With TASK on r²SCAN geometries, we obtain for Se-substituted AlN (P63mc, N-site dopant fraction 1.39%, dopant density 6.7×10²⁰ cm⁻³) (periodic array of neutral dopants, at the undoped r2SCAN lattice, site symmetry m, no spin-orbit coupling) (remark: not checked against measurements) a Se-projected weight of the conduction-band edge of 0.4 % and a minority-spin CBM minus majority-spin CBM of -0.134 eV.